Computed values

r2SCAN run on platinum dialuminide (Fm-3m), fluorite structure, under hydrostatic tensile loading finished: elastic strain energy per atom at an average linear strain of 0.8% = 4.3 meV per atom, elastic strain energy per atom at an average linear strain of 2% = 25.7 meV per atom, elastic strain energy per atom at an average linear strain of 4% = 95.9 meV per atom, elastic strain energy per atom at an average linear strain of 6% = 201.8 meV per atom, elastic strain energy per atom at an average linear strain of 8% = 335.7 meV per atom, elastic strain energy per atom at an average linear strain of 10% = 491.0 meV per atom